crystal  space group  system  method  remark  result
CoGa$_{1-x}$Zr$_x$ (x = 0.767)  Pm$\bar{3}$m  chemically disordered alloy  DFT-r2SCAN  -  volume 15 Å³ per atom
SrIn$_2$Se$_4$(010) slab  Fddd  terminated by half a layer of Sr, with Se, In$_2$Se$_2$, Se and Sr beneath, from the bulk band edges  r2SCAN+rVV10  -  electron affinity 2.5 eV
zinc blende SiGe  -  F interstitial neighboring a Ge-site vacancy ($\mathrm{F_{i}}$–$\mathrm{V_{Ge}}$), compositionally ordered alloy  DFT-HSE06  v_Ge–F_i(0) can rearrange into a lower defect; v_Ge–F_i can rearrange into a lower defect  metastable transition level above valence band (0/-1) 0.01 eV; metastable transition level below conduction band (0/-1) 1.09 eV
Ba4B2ON4  Cmce  B vacancy, in the growth that favours it most  r2SCAN with HSE06 band edges  -  formation energy with Fermi level at valence band top (charge +3) -3.00 eV; formation energy with Fermi level at valence band top (charge +2) -2.77 eV; formation energy with Fermi level at valence band top (charge +1) -1.34 eV; formation energy with Fermi level at valence band top (charge 0) 1.32 eV; formation energy with Fermi level at valence band top (charge -1) 4.28 eV; formation energy with Fermi level at valence band top (charge -2) 7.63 eV
La2Al2I  P63/mmc  (10-10) surface, ending in Al2I over 4 La  r2SCAN+rVV10  -  work function 3.9 eV
orthorhombic silver gallium sulfide  -  S self-interstitial ($\mathrm{S_{i}}$)  r2SCAN with HSE06 band edges  -  transition level above valence band (+2/+1) 0.08 eV; transition level below conduction band (+2/+1) 2.30 eV; transition level above valence band (+1/0) 0.67 eV; transition level below conduction band (+1/0) 1.71 eV; transition level above valence band (0/-2) 2.18 eV; transition level below conduction band (0/-2) 0.20 eV
alpha-silicon nitride  -  Zn substitutional on Si (ZnSi), direct coordinates 0.09 0.83 0.29, Wyckoff symbol 6c  r2SCAN with HSE06 band edges  further charges may be stable  zero phonon line (electron capture at charge -1) 4.17 eV; relaxation energy (electron capture at charge -1) 0.77 eV; mean phonon energy (electron capture at charge -1) 96 meV; lower bound on the Huang Rhys factor (electron capture at charge -1) 8.0; classical barrier to nonradiative capture (electron capture at charge -1) 3.76 eV; emission peak if radiative (electron capture at charge -1) 3.40 eV
lanthanum fluoride(10$\bar{1}$0) slab  P6$_3$/mmc  terminated by half a layer of F, with LaF$_2$ beneath, from the bulk band edges  DFT-r2SCAN  -  electron affinity 1.8 eV
α-SnO  P4/nmm  dilute As solute  r2SCAN+rVV10  it replaces Sn; with a chemical potential of 0.0 eV for the replaced atom  heat of solution from its element 2.15 eV
NbMo$_7$(101) slab  P4/mmm  NbMo-terminated, with 2 Mo beneath and, on the other side, terminated by 2 Mo, with 2 Mo and 2 Mo beneath  DFT-r2SCAN  -  mean surface energy 3.23 J/m²; mean tensile surface stress averaged over directions 2.0 N/m
Ca2SiB2O7  P-421m  Al on Si's site  r2SCAN with HSE06 band edges  further charges may be stable  emission width at 300 K (electron capture at charge 0) 0.84 eV
AgMg2InTe4  I-42m  Te vacancy  r2SCAN+rVV10 with HSE06 band edges  -  transition level above valence band (+2/0) 0.66 eV; transition level below conduction band (+2/0) 1.40 eV; transition level above valence band (0/-1) 1.76 eV; transition level below conduction band (0/-1) 0.29 eV
Ti$_2$ZnN MAX phase  -  Zn diffusing interstitially, path: the easiest  r2SCAN on a learned potential's paths  -  migration barrier 0.10 eV
calcium metaphosphate  Cc  Ca self-interstitial ($\mathrm{Ca_{i}}$)  r2SCAN with HSE06 band edges  further charges may be stable  transition level above valence band (+2/0) 4.53 eV; transition level below conduction band (+2/0) 3.16 eV
antimony oxysulfide  P4/nmm  -  DFT-HSE06  -  calculated layer band gap 0.62 eV
β-silicon carbide  -  Ca substitutional on Si (CaSi)  DFT-HSE06  further charges may be stable  transition level above valence band (+1/0) 0.77 eV; transition level below conduction band (+1/0) 1.46 eV; transition level above valence band (0/-1) 1.28 eV; transition level below conduction band (0/-1) 0.95 eV; transition level above valence band (-1/-2) 1.78 eV; transition level below conduction band (-1/-2) 0.45 eV
orthorhombic barium fluoride  -  neutral F-site vacancy (VF), F-rich growth conditions, 4c site at fractional coordinates (0.47, 0.25, 0.83)  DFT-r2SCAN  -  defect formation energy 6.6 eV
diamond-cubic silicon  -  diffusion of Si-site C via Si vacancies, -1 charge state, unpaired electrons: 1  CCSD(T) embedded in RPA+  The program warned of gap_may_close and lost_moment; The region's orbitals weren't clearly set apart from the rest in both structures, so the two regions may not be alike; The program warned of embedding_orbital_count_uncertain, gap_may_close and lost_moment; this method missed its lab check  migration barrier (in all three dimensions) 2.67 eV
CuInCr$_4$S$_8$(110) slab  F$\bar{4}$3m  S-terminated, with CrS and CuInCr$_2$S$_4$ beneath  DFT-r2SCAN  -  outer atoms move out from slab middle (S) 0.09 Å
Ti2CrPt  P4/mmm  (101) surface, ending in Ti over Pt and, on the other side, ending in Cr over Ti  DFT-r2SCAN  -  mean surface energy 2.16 J/m²; mean tensile surface stress averaged over directions 1.4 N/m
Y$_3$CoO$_6$(110) slab  Cmc2$_1$  O-terminated, with Y beneath  r2SCAN+U  -  surface energy 1.1 J/m²
ZnAl$_2$GeN$_4$  I$\bar{4}$2m  Ni substitutional on Zn (NiZn)  r2SCAN with HSE06 band edges  further charges may be stable  zero phonon line (electron capture at charge +1) 2.80 eV; relaxation energy (electron capture at charge +1) 0.44 eV; mean phonon energy (electron capture at charge +1) 80 meV; lower bound on the Huang Rhys factor (electron capture at charge +1) 5.5; classical barrier to nonradiative capture (electron capture at charge +1) 3.18 eV; emission peak if radiative (electron capture at charge +1) 2.36 eV
cubic yttrium oxide  -  O self-interstitial neighboring a Hf substitutional on Y ($\mathrm{O_{i}}$–$\mathrm{Hf_{Y}}$)  DFT-HSE06  -  binding energy (positive if they attract) (Hf_Y(+1) + O_i(+1) → Hf_Y–O_i(+2)) -0.24 eV; binding energy (positive if they attract) (Hf_Y(+1) + O_i(0) → Hf_Y–O_i(+1)) 0.14 eV; binding energy (positive if they attract) (Hf_Y(+1) + O_i(-2) → Hf_Y–O_i(-1)) 0.55 eV; binding energy (positive if they attract) (Hf_Y(0) + O_i(-2) → Hf_Y–O_i(-2)) 0.15 eV
disilicon dinitride oxide  Cmc2$_1$  Si-site vacancy neighboring an O-on-N antisite (VSi–ON)  DFT-HSE06  O_N–v_Si can rearrange into a lower defect; shallow levels aren't counted  highest stable charge 1 e
BaSrO$_2$  R$\bar{3}$m  La substitutional on Sr (LaSr), growth conditions most conducive to defect formation  r2SCAN with HSE06 band edges  -  formation energy with Fermi level in mid gap -1.85 eV
Mn$_2$CoAl$_2$B$_2$(010) slab  Cmmm  Al-terminated, with Co beneath  DFT-r2SCAN  -  work function 3.5 eV
shimazakiite-4O (calcium pyroborate)  -  (100) surface, terminated by CaO (out of Ca$_2$BO$_4$), with CaBO$_3$ (out of Ca$_2$BO$_4$) and B beneath, from the bulk band edges  DFT-r2SCAN  -  electron affinity 0.1 eV
Cu$_2$MgSiSeS$_3$(001) slab  Cm  terminated by half a layer of Cu, with SeS beneath, from the bulk band edges  DFT-HSE06  -  electron affinity 2.9 eV
AgCuTiTe$_3$(010) slab  C2/m  AgCuTiTe$_3$-terminated, with AgCuTiTe$_3$ beneath, from the bulk band edges  r2SCAN+rVV10  -  electron affinity 5.0 eV
BaAg$_2$MnV$_2$O$_8$(10$\bar{1}$0) slab  P$\bar{3}$  terminated by AgO (out of AgVO$_2$), with VO (out of AgVO$_2$) and O beneath  r2SCAN+U  -  filled surface states above valence top 0.16 eV; tensile surface stress averaged over directions 0.1 N/m
tetragonal perovskite barium titanate  -  O-site vacancy (VO), 1b position, fractional coordinates 0.5, 0.5, 0.04, optimal growth conditions for forming the defect  r2SCAN with HSE06 band edges  further charges may be stable; By its imaginary polar vibration the perfect crystal would distort at 0 K, and these numbers are for the undistorted form  formation energy with Fermi level at valence band top (charge +2) -6.02 eV; formation energy with Fermi level at valence band top (charge +1) -2.92 eV
RbCu$_2$VS$_4$  Ama2  N substitutional on S ($\mathrm{N_{S}}$), site multiplicity 4, Wyckoff letter b, coordinates 0.25, 0.3, 0.51  DFT-HSE06  -  transition level above valence band (0/-1) 0.49 eV; transition level below conduction band (0/-1) 1.66 eV